LAK ΔSCF on r²SCAN geometries run on a-In-Ga-O (cation ratio In:Ga = 3:1), O atom (neighbours In at 2.03 Å (which has 6 O), In at 2.09 Å (5 O), In at 2.16 Å (6 O)), defect-free, quenched sample 7 (remark: not checked against measurements; a learned potential made the glass) finished: core-level O 1s binding-energy shift (relative to its element's mean in the defect-free film) = -0.08 eV
r²SCAN ΔSCF on r²SCAN+rVV10 geometries run on hydroxylated α-Al2O3(0001) surface with 15.3 bridging OH groups per nm², O atom (bonded to C and Ti; accepting 2 H bonds from O; one of 4 alike) of intact adsorbed Ti(OMe)4, coverage 0.73 per nm² (remark: not checked against measurements) finished: core-level O 1s binding-energy shift (relative to O bonded to C and Ti in gaseous Ti(OMe)4) = -0.83 eV, initial-state part of the O 1s shift (relative to O bonded to C and Ti in gaseous Ti(OMe)4) = 0.08 eV, final-state (screening) part of the O 1s shift (relative to O bonded to C and Ti in gaseous Ti(OMe)4) = -0.91 eV